Computed values

Compound & Case & Functional & Remark & Ground-state partial charge on O from Bader analysis [e] & O Bader charge (core-hole state, incl. hole charge) [e] & Bader electrons gained by the adsorbate upon core-hole creation (overestimates the charge transfer) \\
\hline
HfO$_2$(001) (monoclinic, aminated, 3.8 bridging NH$_2$ + 3.8 bridging OH per nm²) & O atom (bonded to N and 2 Hf of the surface) of reacted atomic O (turned into H2NO (with NH2 from the slab, on Hf)), areal coverage of 0.95 per square nanometer & r2SCAN on r2SCAN+rVV10 geometries & the surface is metastable, as it has a lower form; other products may be lower & -0.89 & -0.53 & 0.64 \\